{"compound": "Bi3InTe6", "space_group": "R3m, no. 160", "method": "Boltzmann equation in r2SCAN+rVV10", "off-diagonal share of the lattice thermal conductivity at 300 K from r2SCAN Boltzmann transport [%]": 17.56, "r2SCAN+vdW average phonon linewidth-to-frequency ratio at 300 K [%]": 4.6, "κ_l,avg (300 K, phonon BTE, r2SCAN) [W/(m K)]": 0.75}